Simulation summary

DFT-PBE gives the (11-20) surface of TaNbC2 (R-3m) (7.9 Å film) (remark: doubtful: it includes the strain energy of another functional's geometry) a γ_surf of 3.30 J m-2.